Calculated properties

Within DFT (r2SCAN), GaCrO4 (C2/m) is found to have a volume of 11.8 Å³/atom.

Zn2Cu2Ge3I12 (C2/m) was studied in r2SCAN+rVV10, where its volume equals 33.9 Å³/atom.